Calculations on a (010)-oriented CrCo2 surface [No. 63] (12.8 Å film) with GGA-PBEsol yield a calculated bandgap of 0.00 eV.

With PBEsol+SOC, we obtain for the (001) surface of UMn4P2 [P42/mnm] (5.4 Å film) (remark: doubtful) a calculated bandgap of 0.00 eV.

Calculations on LaFeCoB2 [No. 119] with r2SCAN+rVV10 yield a calculated bandgap of 0.00 eV.

With GGA-PBEsol, we obtain for a (001)-oriented MgY2 surface [No. 63] (5.4 Å film) a calculated bandgap of 0.00 eV.